Crystal	Symmetry	System	Theory	Theoretical electronic band gap [eV]	lab value
monoclinic HfGeSi2O8	Pm, no. 6	-1.5% biaxial strain in the (010) plane	optB86b-vdW	2.14	-
trigonal Ga4TeSe2S	P3m1, no. 156	P3m1 order with 25% unlike pairs	PBE0@PBE	1.94	-
MoO3	-	2D slab	HSE06@PBE	3.52	-
SnSi7	Amm2	on the lattice of GeSi7	GFN1-xTB (tight binding)	0.00	-
orthorhombic ordered Ge1.5Si1.5N4	Imm2, no. 44	+1.5% biaxial strain in the (001) plane	HSE06@PBE	3.47	-
trigonal Li2BiAsSnS6	P3, no. 143	-	PBE0@PBE	1.69	-
cubic Cs2RbBiF6	Fm-3m, no. 225	-	GGA-PBEsol	4.66	-
tetragonal NbCl5	I4/m, no. 87	-	HSE	2.74	NbCl5 (C2/m): band gap = 2.7 eV